Computed values

| compound | system | method | result | experiment |
|---|---|---|---|---|
| 2H-SiC | uniaxial strain ε = -1.5% along [0001] | rSCAN | electron effective mass 0.35 m_0 | unstrained SiC (phase not stated): electron mass = 0.6 m_e (mean value) |
| In2SeS | free-standing 2D crystal, uniaxial ε = +4.8% along the shortest lattice translation | CHGNet 0.3.0 (machine-learned potential) | E_strain 3.621 meV atom⁻¹; σ2D (uniaxial, tensile positive) 0.606 N/m | - |